{"formula": "non-crystalline Ga-Zn oxide of metal composition Ga:Zn = 1:2", "case": "Zn atom (bonded to 4 O; 2.42 Å from the defect) at interstitial H (charge -1; as a hydroxyl; nearest metals Zn at 2.4 Å, Ga at 2.4 Å, Zn at 2.4 Å, Zn at 2.7 Å and Zn at 2.7 Å)", "xc": "r2SCAN", "remark": "such values missed their lab check; a learned potential made the glass; metals trap two of the electrons, and in HSE06 such forms are almost never as stable as charge +1", "⁶⁷Zn quadrupole coupling C_Q (eQV_zz/h) [MHz]": -12.0, "electric field gradient asymmetry parameter": 0.36}
{"formula": "W(110) with 3.5 Cl per nm² on its terrace", "case": "etch step *WO2 + *Cl → WO2Cl(g) (the W is an adatom, and takes Cl from the terrace), 1.13 nm² cell", "xc": "rev-vdW-DF2//r²SCAN+rVV10", "remark": "not checked against measurements; the open-shell product is less sure", "reaction energy to the separated products [eV]": 5.77, "desorption energy of the volatile product [eV]": 5.29}
{"formula": "the gas-phase protolysis Ti(N(CH3)2)4 + NH3 → Ti(N(CH3)2)3(NH2) + HN(CH3)2", "xc": "ωB97M-V//ωB97X-D3(BJ)", "Eckart tunnelling correction κ for the highest-energy TS at 100 °C": 3.1, "Eckart tunnelling correction κ for the highest-energy TS at 200 °C": 2, "Eckart tunnelling correction κ for the highest-energy TS at 300 °C": 1.6, "Eckart tunnelling correction κ for the highest-energy TS at 400 °C": 1.4}
{"formula": "slab model of the antipolar orthorhombic Pbca ZrO2 (010) surface (free-standing, 2 cation layers)", "case": "indexed on a 10.1 × 5.3 × 5.1 Å cell, bare", "xc": "r²SCAN+rVV10", "remark": "this method missed its lab check; the film left that phase as it relaxed, and what it became depends on the search", "surface relaxation of the metal-layer spacing d_1,2 compared with the bulk crystal (first layer outermost, mean of both surfaces) [%]": -11.4}
{"formula": "[Fe(HS)(H2O)5]²⁺(aq)", "case": "octahedral, sextet; ligand, in any protonation state: sulfide", "xc": "B3LYP-D4/C-PCM with no outer waters", "bond length from Fe to HS [Å]": 2.297, "min. Fe–water bond length [Å]": 2.087, "d_max(Fe–OH2) [Å]": 2.182}
{"formula": "atomic B adsorbed on Ir(211) precovered with 14.6 F per nm²", "case": "1.09 nm² cell", "xc": "r²SCAN+rVV10//rev-vdW-DF2", "remark": "the same calculation in rev-vdW-DF2 missed its lab check on clean surfaces; the layer rearranges into a higher form than its reference, and a lower one may exist; an adsorbed state may be short-lived; the layer has a lower arrangement that the search missed", "formation energy referenced to gas-phase BH3 and H2 [eV]": -0.45, "change in adsorption energy relative to the clean surface (positive = weaker binding) [eV]": 2.03}
{"formula": "aqueous [Cr(NH3)(OH)(H2O)4]²⁺", "case": "octahedral, quartet", "xc": "B3LYP-D4/C-PCM with no outer waters", "length of the O–H bond to the most positive H atom [Å]": 0.973, "zero-point vibrational energy [kJ mol⁻¹]": 401.2, "ligancy of Cr": 6}
{"formula": "pristine Ru(0001)", "case": "reaction Hhfac → C5HF6O2* + H* (by C-H scission; Hhfac = hexafluoroacetylacetone (enol)), 1.01 nm² cell, gas at 10 Pa", "xc": "transition-state theory on optB88-vdW//r²SCAN+rVV10", "remark": "r2SCAN+rVV10 missed its lab check on sticking probabilities; assumes that the H is carried off", "log10(net TOF / s⁻¹) at 150 °C, without competing reactions": 4.2, "log10(net TOF / s⁻¹) at 250 °C, without competing reactions": 4.2, "log10(net TOF / s⁻¹) at 350 °C, without competing reactions": 4.2, "log10(net TOF / s⁻¹) at 450 °C, without competing reactions": 4.1}